DFT results

Compound & Symmetry & Case & Theory & Result & experimental value \\
\hline
TiInCu2LiSe4 & P-42m & - & vdW-DF-cx & effective mass of electrons 0.90 mₑ & - \\
hafnium zirconium nitride Hf3Zr2N4 & C2/m & at 7.5 GPa & MS-B86bl & near-Fermi-level density of states (DOS, window half-width ≈ 0.2 eV) 0.344 states/eV per atom & - \\
strontium ruthenium iridium oxide Sr8RuIrO12 & R-3 & - & MACE-MPA-0 (machine-learned potential) & cell volume per atom 15.3 Å³ per atom & - \\
AgAlS2 & Amm2 & - & SOGGA & theoretical energy gap 0.00 eV & AgAlS2 (chalcopyrite, I-42d): band gap 3.13 eV \\
tin cadmium sulfide SnCd3S4 & Pm & - & GGA-PBEsol & K_0 42 GPa & - \\
In2ScSiS2 & C2/c & at 2 GPa & BEEF-vdW & cell volume per atom 22.2 Å³ per atom & - \\
barium lead molybdenum oxide BaPbMo2O8 & I-4 & - & MACE-MPA-0 (machine-learned potential) & cell volume per atom 16.6 Å³ per atom & - \\
Hg3Cd3S2Se4 & P3m1 & - & Stillinger-Weber (force field) & minimum optical phonon frequency ω_min at the Γ point (imaginary modes negative) 27.72 cm⁻¹ & - \\